crystal & case & theory & remark & effective coordination number in cation layer 1 from the surface, averaged over both faces & effective coordination number in cation layer 2 from the surface, averaged over both faces & effective coordination number in cation layer 3 from the surface, averaged over both faces & effective coordination number in cation layer 4 from the surface, averaged over both faces \\
\hline
a free-standing (011) film of 8 cation layers cut from monoclinic (P21/c) ZrO2 & with 3 NH3 taken up on each face per 38 Å² cell & r2SCAN+rVV10 & not checked against measurements & 6.6 & 6.7 & 6.7 & 6.7 \\